First-principles data

| Crystal | Symmetry | Case | Method | Remark | Result |
|---|---|---|---|---|---|
| MnRu3Ge4 | R3 | - | hybrid DFT (HSE06) | - | computed VBM–CBM gap 0.00 eV |
| Pd3Ni5 | P4/mmm | - | PET-OMat-S (machine-learned potential) | without LO-TO splitting | top zone-centre optical mode 258 1/cm |
| KScO2 | P63/mmc | at 10 GPa | hybrid DFT (HSE06) | - | volume 12.7 Å³ per atom |
| VNi2Al | P4/mmm | +1% biaxial strain in the (001) plane | DFT-PBEsol | - | frequency of the lowest Γ-point optical mode (negative values denote imaginary frequencies) 169.3 1/cm |